formula, space group, theory, result
Sn₂KRbBr₆, No. 146, r2SCAN+rVV10, conduction-band density-of-states effective mass 2.7 m_e; conduction band effective density of states N_c at room temperature 1.1e+20 cm⁻³; CB1–CB2 separation 0.00 eV; hole effective mass 0.57 m_e; hole density-of-states effective mass 0.55 m_e; effective density of states for holes at room temperature 1e+19 cm⁻³
HgCsSbCl₆, No. 149, r2SCAN+rVV10, conduction-band density-of-states effective mass 1.3 m_e; conduction band effective density of states N_c at room temperature 3.6e+19 cm⁻³; CB1–CB2 separation 1.08 eV; hole effective mass 27 m_e; hole density-of-states effective mass 25 m_e; effective density of states for holes at room temperature 3.2e+21 cm⁻³
KAmHfZrO6, Cm, DFT (r2SCAN), conduction-band density-of-states effective mass 16 m_e; conduction band effective density of states N_c at room temperature 1.6e+21 cm⁻³; energy separation to the next conduction band of the same spin 2.21 eV; separation between the spin-up and spin-down conduction band minima 2.23 eV; hole effective mass 11 m_e; hole density-of-states effective mass 9.8 m_e
C₁₁H₁₁ClO₃, No. 4, r2SCAN+rVV10, conduction-band density-of-states effective mass 5.7 m_e; conduction band effective density of states N_c at room temperature 3.4e+20 cm⁻³; CB1–CB2 separation 0.14 eV; hole effective mass 19 m_e; hole density-of-states effective mass 9.7 m_e; effective density of states for holes at room temperature 7.6e+20 cm⁻³
Hg₃AsS₄Br, No. 186, DFT (r2SCAN), conduction-band density-of-states effective mass 0.68 m_e; conduction band effective density of states N_c at room temperature 1.4e+19 cm⁻³; CB1–CB2 separation 0.45 eV; hole effective mass 1.9 m_e; hole density-of-states effective mass 7.0 m_e; effective density of states for holes at room temperature 4.6e+20 cm⁻³
AgCaSbTe₃, No. 11, r2SCAN+rVV10, conduction-band density-of-states effective mass 0.63 m_e; conduction band effective density of states N_c at room temperature 1.3e+19 cm⁻³; CB1–CB2 separation 0.13 eV; hole effective mass 0.88 m_e; hole density-of-states effective mass 2.3 m_e; effective density of states for holes at room temperature 8.7e+19 cm⁻³
RhKF₅, No. 74, DFT (r2SCAN), conduction-band density-of-states effective mass 31 m_e; conduction band effective density of states N_c at room temperature 4.4e+21 cm⁻³; energy separation to the next conduction band of the same spin 0.59 eV; hole effective mass 7.5 m_e; hole density-of-states effective mass 12 m_e; effective density of states for holes at room temperature 1e+21 cm⁻³
C₁₄H₁₆N₂O, No. 2, r2SCAN+rVV10, conduction-band density-of-states effective mass 8.1 m_e; conduction band effective density of states N_c at room temperature 5.8e+20 cm⁻³; CB1–CB2 separation 0.00 eV; hole effective mass 7.6 m_e; hole density-of-states effective mass 5.7 m_e; effective density of states for holes at room temperature 3.4e+20 cm⁻³
sodalite-type Al₆Cd₄O₁₂Te, -, DFT (r2SCAN), conduction-band density-of-states effective mass 0.35 m_e; conduction band effective density of states N_c at room temperature 5.2e+18 cm⁻³; CB1–CB2 separation 2.35 eV; hole effective mass 12 m_e; hole density-of-states effective mass 27 m_e; effective density of states for holes at room temperature 3.5e+21 cm⁻³
CeCmZr₂O₇, No. 74, r2SCAN+U, conduction-band density-of-states effective mass 0.74 m_e; conduction band effective density of states N_c at room temperature 1.6e+19 cm⁻³; energy separation to the next conduction band of the same spin 0.51 eV; hole density-of-states effective mass 20 m_e; effective density of states for holes at room temperature 2.3e+21 cm⁻³; E(VB) − E(VB−1) in the spin channel of the valence-band maximum 1.83 eV
KSi2N3, Cmc21, DFT (r2SCAN), conduction-band density-of-states effective mass 1.3 m_e; conduction band effective density of states N_c at room temperature 3.6e+19 cm⁻³; CB1–CB2 separation 0.00 eV; hole effective mass 1.0 m_e; hole density-of-states effective mass 1.2 m_e; effective density of states for holes at room temperature 3.5e+19 cm⁻³
alpha-Na2PtO3, C2/c, DFT (r2SCAN), conduction-band density-of-states effective mass 3.0 m_e; conduction band effective density of states N_c at room temperature 1.3e+20 cm⁻³; CB1–CB2 separation 0.11 eV; hole effective mass 2.2 m_e; hole density-of-states effective mass 5.3 m_e; effective density of states for holes at room temperature 3.1e+20 cm⁻³
Ti₃FeNaO₈, No. 8, r2SCAN+U, conduction-band density-of-states effective mass 10 m_e; conduction band effective density of states N_c at room temperature 8.3e+20 cm⁻³; energy separation to the next conduction band of the same spin 0.01 eV; hole effective mass 6.0 m_e; hole density-of-states effective mass 9.2 m_e; effective density of states for holes at room temperature 7e+20 cm⁻³
Rb₃ScB₂O₆, No. 164, DFT (r2SCAN), conduction-band density-of-states effective mass 0.63 m_e; conduction band effective density of states N_c at room temperature 1.2e+19 cm⁻³; CB1–CB2 separation 1.07 eV; hole effective mass 1.9 m_e; hole density-of-states effective mass 3.6 m_e; effective density of states for holes at room temperature 1.7e+20 cm⁻³
C₁₂H₁₀Cl₃NO₃S, No. 11, r2SCAN+rVV10, conduction-band density-of-states effective mass 7.7 m_e; conduction band effective density of states N_c at room temperature 5.3e+20 cm⁻³; CB1–CB2 separation 0.02 eV; hole effective mass 4.1 m_e; hole density-of-states effective mass 4.5 m_e; effective density of states for holes at room temperature 2.4e+20 cm⁻³
ammonium trifluoroberyllate, No. 14, r2SCAN+rVV10, conduction-band density-of-states effective mass 0.61 m_e; conduction band effective density of states N_c at room temperature 1.2e+19 cm⁻³; CB1–CB2 separation 0.87 eV; hole effective mass 13 m_e; hole density-of-states effective mass 17 m_e; effective density of states for holes at room temperature 1.7e+21 cm⁻³
SrGaAlS4, P4/nbm, DFT (r2SCAN), conduction-band density-of-states effective mass 0.43 m_e; conduction band effective density of states N_c at room temperature 7e+18 cm⁻³; CB1–CB2 separation 1.92 eV; hole effective mass 1.0 m_e; hole density-of-states effective mass 3.8 m_e; effective density of states for holes at room temperature 1.8e+20 cm⁻³
Mo₂Dy₅O₁₂, No. 5, r2SCAN+U, conduction-band density-of-states effective mass 2.7 m_e; conduction band effective density of states N_c at room temperature 1.1e+20 cm⁻³; energy separation to the next conduction band of the same spin 0.12 eV; hole effective mass 28 m_e; hole density-of-states effective mass 13 m_e; effective density of states for holes at room temperature 1.2e+21 cm⁻³
C₈H₁₀O₃, No. 2, r2SCAN+rVV10, conduction-band density-of-states effective mass 6.3 m_e; conduction band effective density of states N_c at room temperature 4e+20 cm⁻³; CB1–CB2 separation 0.34 eV; hole effective mass 12 m_e; hole density-of-states effective mass 9.0 m_e; effective density of states for holes at room temperature 6.8e+20 cm⁻³
KPbFe2I8, P1, r2SCAN+U+rVV10, conduction-band density-of-states effective mass 9.0 m_e; conduction band effective density of states N_c at room temperature 6.7e+20 cm⁻³; energy separation to the next conduction band of the same spin 0.01 eV; hole effective mass 6.8 m_e; hole density-of-states effective mass 5.3 m_e; effective density of states for holes at room temperature 3.1e+20 cm⁻³
V₂FeK₃O₈, No. 164, r2SCAN+U, conduction-band density-of-states effective mass 2.5 m_e; conduction band effective density of states N_c at room temperature 1e+20 cm⁻³; energy separation to the next conduction band of the same spin 0.00 eV; separation between the spin-up and spin-down conduction band minima 1.61 eV; hole effective mass 2.8 m_e; hole density-of-states effective mass 5.3 m_e
rhombohedral perovskite lanthanum aluminate, -, DFT (r2SCAN), conduction-band density-of-states effective mass 1.2 m_e; conduction band effective density of states N_c at room temperature 3.3e+19 cm⁻³; CB1–CB2 separation 0.00 eV; hole effective mass 1.8 m_e; hole density-of-states effective mass 5.7 m_e; effective density of states for holes at room temperature 3.4e+20 cm⁻³
C8H8B2F4, P21/c, r2SCAN+rVV10, conduction-band density-of-states effective mass 3.8 m_e; conduction band effective density of states N_c at room temperature 1.8e+20 cm⁻³; CB1–CB2 separation 0.00 eV; hole effective mass 4.9 m_e; hole density-of-states effective mass 7.0 m_e; effective density of states for holes at room temperature 4.6e+20 cm⁻³
YGdCBr₂, No. 156, r2SCAN+rVV10, conduction-band density-of-states effective mass 0.96 m_e; conduction band effective density of states N_c at room temperature 2.4e+19 cm⁻³; energy separation to the next conduction band of the same spin 3.40 eV; separation between the spin-up and spin-down conduction band minima 0.35 eV; hole effective mass 1.7 m_e; hole density-of-states effective mass 2.9 m_e